Computed values

When C1 Hf2 O1 (space group No. 123) is calculated with PBEsol, the bulk modulus B is 248 GPa.

We ran PBEsol on Ta4Mo (space group R-3m) and found that its bulk modulus B is 221 GPa.

When Hg1 In1 P1 Se1 (space group No. 160) is calculated with PET-OMAD-S (machine-learned potential), the bulk modulus B is 56 GPa.

We ran PBEsol on Al1 Ta1 Ti1 W1 (space group No. 99) and found that its bulk modulus B is 176 GPa.

When SrCaGe (space group F-43m) is calculated with PBEsol, the bulk modulus B is 33 GPa.

We ran PBEsol on Cd2 S4 Se1 Zn3 (space group No. 44) and found that its bulk modulus B is 69 GPa.

When Cd1 Pb4 Se4 Te1 (space group No. 87) is calculated with PET-MAD-S 1.6 (machine-learned potential), the bulk modulus B is 44 GPa.

When silver antimony sulfide (AgSbS₂) (space group No. 62) is calculated with SevenNet-0+D3(BJ) (machine-learned potential), the bulk modulus B is 40 GPa.

When Ga3In2As4Sb (space group R3m) is calculated with PBEsol, the bulk modulus B is 57 GPa.

We ran MACE-MPA-0 (machine-learned potential) on Co6 Ga3 Nb1 Ta2 (space group No. 71) and found that its bulk modulus B is 225 GPa.

When Al1 C2 In1 La6 (space group No. 225) is calculated with PBEsol, the bulk modulus B is 60 GPa.

We ran MACE-MPA-0 (machine-learned potential) on In2 P4 Sn1 Zn1 (space group No. 121) and found that its bulk modulus B is 68 GPa.

We ran PET-OMat-S (machine-learned potential) on Co1 Ga1 Ru1 Zr1 (space group No. 216) and found that its bulk modulus B is 179 GPa.

We ran PET-OMAD-S+D3(BJ) (machine-learned potential) on Ca5 Se4 Te1 (space group No. 87) and found that its bulk modulus B is 52 GPa.

When C4 Ca3 Mg1 N8 (space group No. 166) is calculated with PET-OMAD-S (machine-learned potential), the bulk modulus B is 76 GPa.

When Ca2RhLiN (space group P4/mmm) is calculated with PBEsol, the bulk modulus B is 70 GPa.

When scandium(III) sulfide (Sc₂S₃) (space group No. 167) is calculated with PBEsol, the bulk modulus B is 87 GPa.

We ran HSE12 on Ca4SbAs (space group P4/mmm) and found that its bulk modulus B is 39 GPa.

When CaRuSi2 (space group P4/mmm) is calculated with HSE06, the bulk modulus B is 122 GPa.

When Al1 B1 Y1 (space group No. 63) is calculated with HSE06, the bulk modulus B is 84 GPa.

We ran HISS on YMn2Ga2C (space group P4/mmm) and found that its bulk modulus B is 98 GPa.

When Ni1 Pt1 Si1 (space group No. 156) is calculated with MACE-MPA-0 (machine-learned potential), the bulk modulus B is 166 GPa.

We ran PBEsol on Pd3 Pt1 Si2 (space group No. 122) and found that its bulk modulus B is 193 GPa.

When Bi2 Ge1 K2 Sn1 (space group No. 156) is calculated with PET-MAD-S 1.6 (machine-learned potential), the bulk modulus B is 22 GPa.

When Au2 Cu3 (space group No. 166) is calculated with MACE-MPA-0 (machine-learned potential), the bulk modulus B is 117 GPa.

When N1 Ru1 Zr1 (space group No. 129) is calculated with MACE-MPA-0 (machine-learned potential), the bulk modulus B is 241 GPa.

When GaVO4 (space group I-4) is calculated with GAM, the bulk modulus B is 10 GPa.

We ran PBEsol on Ag1 Au2 Zn1 (space group No. 123) and found that its bulk modulus B is 143 GPa.

When Ag2 Ge3 La2 Mg2 Si1 (space group No. 5) is calculated with PBEsol, the bulk modulus B is 78 GPa.

We ran PBEsol on Cu4 Pt1 Rh1 (space group No. 123) and found that its bulk modulus B is 203 GPa.

We ran PET-OMat-S (machine-learned potential) on SnPb2Si (space group R3m) and found that its bulk modulus B is 36 GPa.

When Al3 Rh4 Ti1 (space group No. 123) is calculated with PBEsol, the bulk modulus B is 213 GPa.